First-principles data

Zr-Mo-Fe compound ZrMo$_{3}$Fe$_{8}$ (P3m1, #156) / r²SCAN / intraband plasma frequency: 2.34 eV / Fermi velocity v$_{F}$ (rms): 2.17 ×10⁵ m/s / ρλ: 21.2 ×10⁻¹⁶ Ω m² / spin polarization of the current: -29 %